{"formula": "GaIrW", "sg": "F-43m", "xc": "r²SCAN", "density [g/cm³]": 14.39, "energy above competing phases [meV/atom]": 102, "cohesive energy [eV/atom]": 6.23}
{"formula": "AlMoO3", "sg": "R3m", "xc": "r2SCAN+U", "density [g/cm³]": 5.39, "energy above competing phases [meV/atom]": 13}
{"formula": "Ni4FeGd", "sg": "P6/mmm", "xc": "r²SCAN", "density [g/cm³]": 9.01, "energy above competing phases [meV/atom]": 16, "cohesive energy [eV/atom]": 4.80, "states at Fermi level [per eV per atom]": 0.65}
{"formula": "TiRa2Si2O8", "sg": "P4bm", "xc": "r²SCAN", "density [g/cm³]": 5.71, "energy above competing phases [meV/atom]": -28, "cohesive energy [eV/atom]": 6.28}